{"formula": "ordered Ga0.5Al1.5Se3", "sg": "R-3, no. 148", "xc": "SevenNet-l3i5 (machine-learned potential)", "cell volume per atom [Å³ per atom]": 22}